RPBE//rev-vdW-DF2 predicts that (CH3)2NNH2* → CH3N(CH2)NH2* + H* on acac-precovered Ru(0001) (2.5 acac/nm²) (1.59 nm² cell, acac: acetylacetonate) has an Ea from the adsorbed reactant of 0.74 eV.
r²SCAN+rVV10 gives the etch step (*CH2)SiF3 + HF(g) + NH3(g) → *CH3 + NH3(g) + SiF4(g) (HF breaking the last Si-C back bond, with NH3 as the proton's relay) on low-cristobalite SiO2(101) carrying 4.9 single silanol (≡Si–OH) sites per nm² (simulation box with 1.63 nm² in-plane area) an outward dipole difference per cell, μ_final − μ_initial, between the surfaces after and before the step, with any gaseous product desorbed of 0.12 e Å.